Computed values

r2SCAN with HSE06 band edges predicts that the Ti interstitial in luzonite-type Ga$_{0.75}$Al$_{0.25}$As (ordered alloy, at the chemical-potential limit that minimizes the defect formation energy, μ_Ti = -1.32 eV referenced to the element) (remark: a lower state may be missing; an unsure finite-size correction; not checked against measurements) has a defect formation energy at the valence band maximum (q = +4) of 1.88 eV and a defect formation energy at the valence band maximum (q = +3) of 1.66 eV.
r2SCAN+rVV10 with HSE06 band edges + a hydrogenic model with r2SCAN's band mass predicts that a substitutional Gd impurity at the Hf site in 1T-HfS$_{2}$ (P$\bar{3}$m1) (under the most favourable growth conditions for the dopant, Δμ_Gd = -5.91 eV and Δμ_Hf = -5.1 eV relative to the elemental phases) (remark: the guest's 4f shell is frozen; not checked against measurements) has a defect formation energy at the valence band maximum (q = 0) of 1.82 eV.
r2SCAN with HSE06 band edges gives a substitutional Er impurity at the Si site in Si$_{2}$CN$_{4}$ (Aea2) (at chemical potentials of -5.01 eV (Er) and -2.98 eV (Si) with respect to the elemental reference phases) (remark: the host itself is unstable; the chemical potentials are unsure; not converged with the cell's size; the guest's 4f shell is frozen; not checked against measurements) a defect formation energy at the valence band maximum (q = +2) of 3.00 eV, a defect formation energy at the valence band maximum (q = -1) of 5.01 eV and a defect formation energy E^f for a mid-gap Fermi level of 2.12 eV.
r2SCAN with HSE06 band edges predicts that Ir on Hf's site in HfO2 (Pca21) (in the growth that favours it most, with chemical potentials relative to the elements of -0.66 eV for Ir and -9.15 eV for Hf) (remark: not checked against measurements) has a defect formation energy at the valence band maximum (q = -4) of 17.60 eV.
r2SCAN with HSE06 band edges predicts that the Li interstitial in ordered ZnSe$_{0.25}$S$_{0.75}$ (P$\bar{4}$3m) (ordered alloy, at the chemical-potential limit that minimizes the defect formation energy, μ_Li = -1.29 eV referenced to the element) (remark: a lower state may be missing; not checked against measurements) has a defect formation energy at the valence band maximum (q = +1) of -1.08 eV, a defect formation energy at the valence band maximum (q = -1) of 5.44 eV and a defect formation energy E^f for a mid-gap Fermi level of 0.43 eV.
r2SCAN+rVV10 with HSE06 band edges gives a substitutional Ag impurity at the Al site in ordered In$_{0.75}$Al$_{0.25}$As (P$\bar{4}$3m) (ordered alloy, under the most favorable growth conditions for the defect, Δμ_Ag = 0 eV and Δμ_Al = -1.22 eV relative to the elemental phases) (remark: the defect may not keep this charge in a larger cell; not checked against measurements) a defect formation energy at the valence band maximum (q = +2) of 2.63 eV and a defect formation energy at the valence band maximum (q = +1) of 2.21 eV.
r2SCAN with HSE06 band edges gives interstitial C in Al7BN8 (Cm) (an ordered alloy, in the growth that favours it most, with chemical potentials relative to the elements of 0 eV for C) (remark: a lower state may be missing; not checked against measurements) a defect formation energy at the valence band maximum (q = +1) of 1.44 eV.
r2SCAN with HSE06 band edges gives the Ag interstitial in B$_{4}$C (Cm) (growth conditions chosen to minimise the dopant's formation energy, Ag chemical potential 0 eV referenced to the element) (remark: a lower state may be missing; the guest may have taken a host atom's site; not checked against measurements) a defect formation energy at the valence band maximum (q = -2) of 14.57 eV and a defect formation energy at the valence band maximum (q = -3) of 17.92 eV.